First-principles data

crystal & space group & system & theory & remark & result \\
\hline
ferroelectric orthorhombic HfO$_2$ & - & complex of Hf-site Mg and Hf-site Ta, charge 0, spin 1/2, about C1 symmetry, nucleus: Hf with 7 O at 2.01 to 2.24 Å, 2.24 Å from the atom with the most spin & DD-PBE0 on HSE06 geometries & this charge is never the stable one; the electron may be partly the host's own & atomic spin population (Voronoi partitioning) -0.012 electrons \\
hexagonal MoC & No. 187 & Pd diffusion via vacancies, substituting for Mo, as a complex with a vacant Mo site & r²SCAN & - & net atomic charge of Pd from Bader analysis, lowest-energy state 0.24 e; magnetic moment of the palladium atom in the minimum-energy configuration 0 μ_B; relaxation volume in the lowest-energy state -0.9 Å3; shortest Pd-C distance in the lowest-energy state 2.18 Å \\
SiO$_2$/4H-SiC(1$\bar{1}$00) stack & - & O atom (bonded to 1 H at 1.00 Å and 1 Si at 1.61 Å with an angle of 112°; bonded to the added H; 2.0 Å into the amorphous SiO2 from the interface) at interstitial H (charge -1; 1.2 Å into the amorphous SiO2 from the interface) in a stack & HSE & one small model of the interface; its carriers may lie in a trap of the stack's own; the H stays a proton, with its electrons on the stack's own atoms & IAO partial charge on O in the ground state -0.87 e \\
rutile GeO2 & P42/mnm & Ni on Ge's site, charge -2, spin 1, about D2h symmetry, nucleus: Ge with 6 O at 1.81 to 1.93 Å, 2.84 Å from the atom with the most spin, mean of 2 alike & HSE & the isotropic part lacks core polarization & isotropic ⁷³Ge hyperfine constant 2.31 MHz; anisotropic ⁷³Ge hyperfine coupling constant b (A∥ = a + 2b) -0.08 MHz \\
H-covered Si$_{0.5}$Ge$_{0.5}$(100) surface (2×1, 1 H on each dimer atom) & - & etch step (*GeH)(*Si)2Si(OH) + H2O(g) → (*GeH)(*Si)Si(OH)2 + *SiH (H2O breaking the Si-Si back bond), target Si bound before the step to O at 1.66 Å, Ge at 2.47 Å and two Si neighbours at 2.35 and 2.36 Å, 2.36 Å bond severed, in-plane cell area 1.22 nm² & r2SCAN+rVV10 & not checked against measurements; one random arrangement of the alloy & initial-state adsorption energy E$_{ad}$ (negative for binding) -0.51 eV; relative energy of the product (separated reactants = 0) -0.50 eV \\
interstitial Ge atom in organosilicate glass (SiCOH) with 25% CH$_2$ bridges & - & total charge 0, sample mean over the set of cells & r²SCAN & not checked against measurements; the glass is a bond-switching model & barrier for 10 Å migration out of its deepest site 2.59 eV \\
AlN (P63mc) with Te on 6.25% of the N sites (3.0×10²¹ cm⁻³) & - & periodic array of neutral dopants, at the undoped r2SCAN lattice, no spin-orbit coupling & r²SCAN & not checked against measurements; the structure may be peculiar to so small a cell & calculated lowest minority-spin in-gap impurity band centre, E − E$_{VBM}$ 0.28 eV; calculated lower band edge of the lowest impurity band in the minority-spin channel inside the gap, above the valence-band top -0.06 eV; calculated minority-spin lowest impurity band in the gap, top above the valence band maximum 1.37 eV; occupancy of the lowest minority-spin impurity band in the band gap 100 %; PDOS weight on Te of the lowest minority-spin in-gap impurity state 43 %; projection of the lowest minority-spin in-gap impurity band onto the atoms adjacent to Te 8 % \\
Si vacancy with added 2 H near the interface of pseudomorphic Si0.75Ge0.25 on Si(001) & - & 3.4 Å from interface 1 on the Si side & HSE & one site in one model; not checked against measurements & binding energy (positive if bound) relative to 2 separate atoms of interstitial H 6.8 Å into the Si (Fermi level at the CBM of Si0.75Ge0.25) 3.65 eV \\